Calculated properties

beta′-ZnAg, biaxially strained by -2.25% in the (001) plane, cell otherwise fixed; r2SCAN; average nearest-neighbor distance ⟨d<sub>NN</sub>⟩ 2.683 angstrom; shortest Ag–X distance (X in the first shell) 2.683 angstrom; distance from silver to the furthest atom in its first coordination sphere 2.683 angstrom
TiVO4 (P21/c), +1.5% biaxial strain in the (001) plane, other dimensions held; LDA; average nearest-neighbor distance ⟨d<sub>NN</sub>⟩ 1.901 angstrom; shortest O–X distance (X in the first shell) 1.893 angstrom; distance from oxygen to the furthest atom in its first coordination sphere 1.976 angstrom
MoSe<sub>2</sub>, two-dimensional crystal, biaxial strain ε<sub>∥</sub> = -1%; r2SCAN; average nearest-neighbor distance ⟨d<sub>NN</sub>⟩ 2.525 angstrom; vertical height h between the lowest and highest atoms 3.333 angstrom; shortest Se–X distance (X in the first shell) 2.525 angstrom; distance from selenium to the furthest atom in its first coordination sphere 2.525 angstrom
SnSi<sub>7</sub> (P-4m2, tetragonal), same cell size and shape as GeSi<sub>7</sub>; PBEsol; average nearest-neighbor distance ⟨d<sub>NN</sub>⟩ 2.347 angstrom; avg. NN distance at the Sn site (4 neighbors) 2.494 angstrom
PdNi7 (Pmmm), +1.5% biaxial strain in the (001) plane, other dimensions held; PBE; average nearest-neighbor distance ⟨d<sub>NN</sub>⟩ 2.480 angstrom; shortest Ni–X distance (X in the first shell) 2.460 angstrom; distance from nickel to the furthest atom in its first coordination sphere 2.843 angstrom
InGa4AlP6 (R3), +2% biaxial strain in the (0001) plane, other dimensions held; PBEsol; average nearest-neighbor distance ⟨d<sub>NN</sub>⟩ 2.397 angstrom; shortest Ga–X distance (X in the first shell) 2.374 angstrom; distance from gallium to the furthest atom in its first coordination sphere 2.429 angstrom
FeScGe (P-62m, hexagonal), same cell size and shape as ScRuGe; LDA; average nearest-neighbor distance ⟨d<sub>NN</sub>⟩ 2.555 angstrom; avg. NN distance at the Fe site (12 neighbors) 2.800 angstrom
CdZnSeTe (Pmm2), +2% biaxial strain in the (001) plane, other dimensions held; LDA; average nearest-neighbor distance ⟨d<sub>NN</sub>⟩ 2.562 angstrom; shortest Se–X distance (X in the first shell) 2.499 angstrom; distance from selenium to the furthest atom in its first coordination sphere 2.639 angstrom
NbTaZr<sub>2</sub>N<sub>4</sub> (P-6m2, hexagonal), biaxially strained by +1.5% in the (11-20) plane, cell otherwise fixed; PBE; average nearest-neighbor distance ⟨d<sub>NN</sub>⟩ 2.250 angstrom; shortest Nb–X distance (X in the first shell) 2.233 angstrom; distance from niobium to the furthest atom in its first coordination sphere 2.249 angstrom
Al<sub>2</sub>ScYN<sub>4</sub> (Pmm2, orthorhombic), biaxially strained by -3% in the (001) plane, cell otherwise fixed; PBE; average nearest-neighbor distance ⟨d<sub>NN</sub>⟩ 2.071 angstrom; shortest N–X distance (X in the first shell) 1.992 angstrom; distance from nitrogen to the furthest atom in its first coordination sphere 2.333 angstrom
Sn<sub>2</sub>ZnMgO<sub>6</sub> (Pm, monoclinic), [010] axis strained by +1.5%, remaining dimensions unchanged; PBEsol; average nearest-neighbor distance ⟨d<sub>NN</sub>⟩ 2.045 angstrom; shortest O–X distance (X in the first shell) 2.018 angstrom; distance from oxygen to the furthest atom in its first coordination sphere 2.295 angstrom
HgCdSSe (P3m1, trigonal), [0001] axis strained by +1.6%, remaining dimensions unchanged; PBEsol; average nearest-neighbor distance ⟨d<sub>NN</sub>⟩ 2.578 angstrom; shortest Cd–X distance (X in the first shell) 2.550 angstrom; distance from cadmium to the furthest atom in its first coordination sphere 2.631 angstrom
ZrTaMo2Se8, sheet; PBE; average nearest-neighbor distance ⟨d<sub>NN</sub>⟩ 2.579 angstrom; vertical height h between the lowest and highest atoms 3.419 angstrom; lattice parameter along the a axis 6.904 angstrom; b-axis length 12.02 angstrom; avg. NN distance at the Zr site (6 neighbors) 2.671 angstrom
Al<sub>5</sub>Co<sub>2</sub> (P6<sub>3</sub>/mmc, hexagonal), biaxially strained by +2.4% in the (0001) plane, cell otherwise fixed; PBEsol; average nearest-neighbor distance ⟨d<sub>NN</sub>⟩ 2.409 angstrom; shortest Al–X distance (X in the first shell) 2.363 angstrom; distance from aluminum to the furthest atom in its first coordination sphere 3.163 angstrom
ReSeS, two-dimensional crystal; PBE; average nearest-neighbor distance ⟨d<sub>NN</sub>⟩ 2.453 angstrom; vertical height h between the lowest and highest atoms 3.499 angstrom; lattice parameter along the a axis 5.533 angstrom; avg. NN distance at the Re site (6 neighbors) 2.485 angstrom
Sn<sub>2</sub>Au<sub>3</sub>Ni<sub>3</sub> (Pm, monoclinic), biaxially strained by +1% in the (001) plane, cell otherwise fixed; PBEsol; average nearest-neighbor distance ⟨d<sub>NN</sub>⟩ 2.626 angstrom; shortest Sn–X distance (X in the first shell) 2.562 angstrom; distance from tin to the furthest atom in its first coordination sphere 3.196 angstrom
Mg3Zn5S8 (Pm), +2% biaxial strain in the (100) plane, other dimensions held; r2SCAN; average nearest-neighbor distance ⟨d<sub>NN</sub>⟩ 2.382 angstrom; shortest Zn–X distance (X in the first shell) 2.350 angstrom; distance from zinc to the furthest atom in its first coordination sphere 2.403 angstrom
HfS<sub>2</sub>, two-dimensional crystal; PBE; average nearest-neighbor distance ⟨d<sub>NN</sub>⟩ 2.552 angstrom; vertical height h between the lowest and highest atoms 2.890 angstrom; lattice parameter along the a axis 3.643 angstrom; avg. NN distance at the Hf site (6 neighbors) 2.552 angstrom
PbMgLi<sub>2</sub> (Fm-3m, cubic), same cell size and shape as Li<sub>2</sub>CdPb; PBEsol; average nearest-neighbor distance ⟨d<sub>NN</sub>⟩ 2.917 angstrom; avg. NN distance at the Mg site (8 neighbors) 2.917 angstrom
ReCoBa2O6 (I4/mmm, #139), using the Sr2CoReO6 cell parameters; PBE; average nearest-neighbor distance ⟨d<sub>NN</sub>⟩ 2.101 angstrom; avg. NN distance at the Ba site (12 neighbors) 2.806 angstrom
NiLa<sub>2</sub>O<sub>4</sub> (Fmmm, orthorhombic), [110], [001] shear strain component = +3%; PBE; average nearest-neighbor distance ⟨d<sub>NN</sub>⟩ 2.138 angstrom; shortest La–X distance (X in the first shell) 2.333 angstrom; distance from lanthanum to the furthest atom in its first coordination sphere 2.837 angstrom
Sn<sub>2</sub>Au<sub>5</sub>Ag (Pm, monoclinic), same cell size and shape as AgCu<sub>5</sub>Sn<sub>2</sub>; LDA; average nearest-neighbor distance ⟨d<sub>NN</sub>⟩ 2.659 angstrom; avg. NN distance at the Au site (12 neighbors) 2.719 angstrom
Ti<sub>3</sub>HfSi<sub>4</sub> (Pmmm, orthorhombic), [001], [100] shear strain component = +6.75%; PBEsol; average nearest-neighbor distance ⟨d<sub>NN</sub>⟩ 2.539 angstrom; shortest Si–X distance (X in the first shell) 2.503 angstrom; distance from silicon to the furthest atom in its first coordination sphere 2.895 angstrom
fluorite CdF2 (Fm-3m), on the lattice of CaF2; PBEsol; average nearest-neighbor distance ⟨d<sub>NN</sub>⟩ 2.349 angstrom; avg. NN distance at the Cd site (8 neighbors) 2.349 angstrom
rutile GeO<sub>2</sub>, [110], [001] shear strain component = +2.25%; PBEsol; average nearest-neighbor distance ⟨d<sub>NN</sub>⟩ 1.877 angstrom; shortest Ge–X distance (X in the first shell) 1.869 angstrom; distance from germanium to the furthest atom in its first coordination sphere 1.918 angstrom
TaWTi2Si4 (Pmm2), +2% biaxial strain in the (100) plane, other dimensions held; PBEsol; average nearest-neighbor distance ⟨d<sub>NN</sub>⟩ 2.646 angstrom; shortest Ti–X distance (X in the first shell) 2.645 angstrom; distance from titanium to the furthest atom in its first coordination sphere 3.005 angstrom
MnS (P6<sub>3</sub>/mmc, hexagonal), [1-100], [0001] shear strain component = +2.25%; PBE; average nearest-neighbor distance ⟨d<sub>NN</sub>⟩ 2.508 angstrom; shortest Mn–X distance (X in the first shell) 2.505 angstrom; distance from manganese to the furthest atom in its first coordination sphere 2.559 angstrom
CdBe<sub>3</sub>O<sub>4</sub> (Amm2, orthorhombic), same cell size and shape as Be<sub>3</sub>CuO<sub>4</sub>; PBE; average nearest-neighbor distance ⟨d<sub>NN</sub>⟩ 1.632 angstrom; avg. NN distance at the Cd site (4 neighbors) 2.054 angstrom
monoclinic Na<sub>2</sub>CO<sub>3</sub>, biaxially strained by +3.6% in the (100) plane, cell otherwise fixed; PBE; average nearest-neighbor distance ⟨d<sub>NN</sub>⟩ 1.707 angstrom; shortest Na–X distance (X in the first shell) 2.421 angstrom; distance from sodium to the furthest atom in its first coordination sphere 2.818 angstrom
Zr<sub>2</sub>HfSiO<sub>8</sub> (I-42m, tetragonal), same cell size and shape as HfZr<sub>2</sub>TiO<sub>8</sub>; PBEsol; average nearest-neighbor distance ⟨d<sub>NN</sub>⟩ 1.903 angstrom; avg. NN distance at the Si site (4 neighbors) 1.683 angstrom
GeSb<sub>2</sub>Se<sub>2</sub>Te<sub>2</sub>, two-dimensional crystal, biaxial strain ε<sub>∥</sub> = -1.5%; PBEsol; average nearest-neighbor distance ⟨d<sub>NN</sub>⟩ 2.832 angstrom; vertical height h between the lowest and highest atoms 10.77 angstrom; shortest Te–X distance (X in the first shell) 2.942 angstrom; distance from tellurium to the furthest atom in its first coordination sphere 3.120 angstrom
Ti<sub>2</sub>HfBa<sub>3</sub>O<sub>9</sub> (Pmm2, orthorhombic), biaxially strained by +1.6% in the (001) plane, cell otherwise fixed; r2SCAN; average nearest-neighbor distance ⟨d<sub>NN</sub>⟩ 2.140 angstrom; shortest Hf–X distance (X in the first shell) 2.058 angstrom; distance from hafnium to the furthest atom in its first coordination sphere 2.140 angstrom